First-principles data

Within DFT-LDA, the Nb_{Hf}^{0} defect in VNb2HfC4 (space group I4/mmm, no. 139) (32-atom supercell) is found to have a DOS near EF (about ±0.4 eV) of 0.443 states/eV per atom.
Within PBEsol+D3(BJ)+SOC, Au2Nb (space group P6/mmm, no. 191) is found to have a DOS near EF (about ±0.4 eV) of 0.339 states/eV per atom.
The Zn_{Sn} defect (site 1 of 2) in Sn3Ag12Au (space group Amm2, no. 38) (substituted fraction x = 1/6) was studied in SOGGA, where its DOS near EF (about ±0.4 eV) equals 0.302 states/eV per atom.
CuPdMg3 (space group Cmcm, no. 63) was studied in HISS, where its DOS near EF (about ±0.4 eV) equals 0.267 states/eV per atom.
The Si_{Rh}^{0} defect in RhLaSiN (space group P4/nmm, no. 129) (32-atom supercell) was studied in r2SCAN meta-GGA, where its DOS near EF (about ±0.4 eV) equals 0.334 states/eV per atom.
Al2Au8Y (space group C2/m, no. 12) was studied in HSE06 hybrid DFT, where its DOS near EF (about ±0.4 eV) equals 0.246 states/eV per atom.
Within r2SCAN+SOC, a neutral Ga interstitial in SrAg2InGa (space group Imm2) (25-atom cell) is found to have a DOS near EF (about ±0.4 eV) of 0.380 states/eV per atom.
SnNbTi2 (space group P4/mmm, no. 123) was studied in DFT-LDA, where its DOS near EF (about ±0.4 eV) equals 0.905 states/eV per atom.